First-principles data

| Compound | Space group | System | Method | Remark | Surface energy [J/m²] |
|---|---|---|---|---|---|
| cadmium telluride(110) | - | thickness t = 13.8 Å | GGA-PBE | doubtful: it includes the strain energy of another functional's geometry | 0.19 |
| monoclinic GaAlO3 | C2/m | (110) surface, 5.8 Å film | GGA-PBEsol | - | 1.24 |
| Pb2CdS2Se(10-10) | #164 | thickness t = 14.2 Å | PW91 | doubtful: it includes the strain energy of another functional's geometry | 0.33 |
| BaCdSbF(100) | #129 | thickness t = 9.3 Å | rev-vdW-DF2 | doubtful: it includes the strain energy of another functional's geometry | 0.61 |